Calculated properties

* bare Ru(0001) vs. methylated a-SiO$_{2}$ as a SiOCH model (2.8 nm⁻² Si-CH$_{3}$, 1.4 nm⁻² OH), initial uptake of (benzene)(1,3-cyclohexadiene)ruthenium after the inhibitor aniline (100 Pa; a layer with a one-molecule gap in each cell wherever it stays), 10 Pa precursor partial pressure: transition-state theory on rev-vdW-DF2//r2SCAN+rVV10 (no better than guessing on published processes) (remark: this method missed its lab check on sticking probabilities; first steps on ideal surfaces, not a film's selectivity; one patch of a glass that a learned potential made; the limits are for a further step that takes 1 s or no time; the slab may have a lower form; this approach missed its lab check on selectivity; uptake on Ru(0001) may be too high; uptake on SiOCH is rough) lower limit of log10 of the uptake rate on Ru(0001) over that on SiOCH (150 °C) 11.1, lower limit of log10 of the uptake rate on Ru(0001) over that on SiOCH (250 °C) 10.2, lower limit of log10 of the uptake rate on Ru(0001) over that on SiOCH (350 °C) 9.6, upper limit of log10 of the uptake rate on Ru(0001) over that on SiOCH (150 °C) 14.4, upper limit of log10 of the uptake rate on Ru(0001) over that on SiOCH (250 °C) 15.4, upper limit of log10 of the uptake rate on Ru(0001) over that on SiOCH (350 °C) 16.1